Within RPBE//rev-vdW-DF2, the conversion of SiCl* to Cl* + Si* on a PtSi(011) slab with Si termination (bulk axes b < a < c) (remark: not checked against measurements) is found to have a reaction energy E_rxn, non-interacting separate adsorbates of -0.34 eV.
Within HSE06, InP3 in #166 (DFT-r2SCAN optimised crystal structure) is found to have a ⟨vF⟩ of 6.03 ×10⁵ m/s.
Within r2SCAN, a Zn atom (bonded to 4 O; 2.79 Å from the defect) at interstitial H (charge -1; as H on metal; nearest metals Ga at 1.7 Å, Zn at 1.7 Å, Zn at 2.8 Å, Ga at 3.1 Å and Zn at 3.2 Å) in non-crystalline InGaZnO4 (remark: not checked against measurements; a learned potential made the glass; usually not the lowest form at this charge; without the cell's charged background, about 0.2 eV higher per unit of positive charge; with the core hole its sign may differ) is found to have an initial-state zinc 1s core-electron binding energy minus its mean value in the film without defects of -0.11 eV and a ΔEB(Zn 1s, initial state) with respect to the same site in the defect-free cell of -0.01 eV.
The reaction [C4H9S]* + Ti(NMe2)4 → NMe2* + [C4H9S]Ti(NMe2)3 (Ti(NMe2)4 = tetrakis(dimethylamido)titanium) at a full inhibitor layer of butanethiol (bound by BuSH + OH* → C4H9S* + H2O; 2.7 per nm²) on amorphous TiO2 film surface with an areal OH density of 4.1/nm² (10 Pa gas pressure, 1.46 nm² cell) was studied in transition-state theory on HSE06-D3(BJ)//r²SCAN+rVV10 (remark: not checked against measurements; in the adsorbed product the ligand only bridges to the surface; no saddle was found; one patch of a glass that a learned potential made; the products lie above the transition state; with estimated vibrations), where its log10 of the net rate per site in s⁻¹ at 150 °C, ignoring competing reactions equals -0.7, its log10 of the net rate per site in s⁻¹ at 250 °C, ignoring competing reactions equals 0.1 and its log10 of the net rate per site in s⁻¹ at 350 °C, ignoring competing reactions equals 0.6.